Simulation summary

Mn3Fe3Sn2 in P4mm was studied in PET-OMat-S (machine-learned potential), where its bulk modulus equals 65 GPa.
Within PET-OMat-S (machine-learned potential), Ir3Ni2Si10 in I4/mmm is found to have a bulk modulus of 164 GPa.